Calculated properties

one CH4 molecule interacting with a free-standing graphene sheet with a ring hexavacancy whose 6 edge atoms are each bonded to one H atom, at the vdW adsorption minimum; r2SCAN+rVV10; COM distance from the sheet midplane 2.66 Å; in-plane c.m. offset from the middle of the defect 0.02 Å; Bader net charge Q_mol on the molecule 0.00 e; shortest distance from the molecule's H to the sheet's H 2.47 Å; nearest H–C distance (H in the molecule, C in the sheet) 2.98 Å; longest C-H bond length in the molecule 1.092 Å